Computed values

r²SCAN gives Sc4SiS2 in Cmcm a hyperbolic bandwidth of 0.00 eV, a C* (CIE L*C*h) of 2, a CIELAB lightness of 69, a CIELAB a* of -2, a b* component in CIE L*a*b* color space of -1 and a minimum plasma energy over polarizations of 1.97 eV.

r²SCAN gives Nd5AsS5 in C2/m, monoclinic a bulk modulus B of 71 GPa.